At the HSEsol level, a sheet of GaInSeTe (bilayer, parallel stacking, Te over In) (remark: doubtful) shows an ionization potential (IP) of 6.06 eV. According to r2SCAN, a sheet of WSe2 (bilayer, 180° twist, Se above a hollow site) has an ionization potential (IP) of 5.26 eV. According to PBE+D2, a sheet of MoSe2 (double layer, interlayer rotation 180°, Se at the Mo top site) has an ionization potential (IP) of 5.06 eV. At the r2SCAN+D3(BJ) level, a sheet of GeSSe (remark: doubtful) shows an ionization potential (IP) of 6.31 eV. According to PBE+D2, a sheet of BN has an ionization potential (IP) of 5.82 eV. According to HSE06, a sheet of GaSe (bilayer, 180° twist, Se above a hollow site) has an ionization potential (IP) of 5.90 eV. According to LDA, a sheet of PtSe2 has an ionization potential (IP) of 5.90 eV. According to LDA, a sheet of ZrS2 (double layer, interlayer rotation 180°, S at the Zr top site) (remark: doubtful) has an ionization potential (IP) of 6.74 eV. At the r2SCAN+D3(BJ) level, a sheet of BiSbSe2Te (bilayer, parallel stacking, Se over Te) shows an ionization potential (IP) of 5.42 eV. According to LDA, a sheet of PbBr2 has an ionization potential (IP) of 7.24 eV. At the HSE06@PBE level, a sheet of Hf2N2IBr (remark: doubtful) shows an ionization potential (IP) of 5.80 eV. According to LDA, a sheet of SnSe2 (parallel-stacked bilayer, Se on top of Se) has an ionization potential (IP) of 6.08 eV. According to PBE+D3(BJ), a sheet of Ga2SeS (remark: doubtful) has an ionization potential (IP) of 5.92 eV. At the HSEsol level, a sheet of Zn2AsBr shows an ionization potential (IP) of 4.72 eV. According to PBE+D3(BJ), a sheet of InS (two layers, turned 180°, S over S) has an ionization potential (IP) of 6.20 eV. At the LDA level, a sheet of PtSSe (parallel-stacked bilayer, Se on top of Se) (remark: doubtful) shows an ionization potential (IP) of 5.90 eV. At the PBE level, a sheet of PtO2 (two monolayers stacked with a 180° twist, oxygen above oxygen) shows an ionization potential (IP) of 6.89 eV. According to PBEsol, a sheet of GeC (bilayer, 180° twist, C above a hollow site) has an ionization potential (IP) of 4.64 eV. According to PBE+D3(BJ), a sheet of Bi2Te3 (two monolayers stacked with a 180° twist, tellurium above tellurium) has an ionization potential (IP) of 5.11 eV. According to r2SCAN, a sheet of Bi2SeTe2 (two layers, turned 180°, Te over Te) has an ionization potential (IP) of 5.37 eV. According to LDA, a sheet of MoSeTe (bilayer, parallel stacking, Se over Te) (remark: doubtful) has an ionization potential (IP) of 4.40 eV. According to PBE, a sheet of WS2 (two monolayers stacked with a 180° twist, sulfur above sulfur) has an ionization potential (IP) of 5.48 eV. At the PBE+D3(BJ) level, a sheet of ZrSeTe (two layers, turned 180°, Te over a hollow) (remark: doubtful: the smearing may have much effect on the result) shows an ionization potential (IP) of 5.32 eV. According to PBE+D4, a sheet of BiSbSe3 (remark: doubtful) has an ionization potential (IP) of 5.60 eV.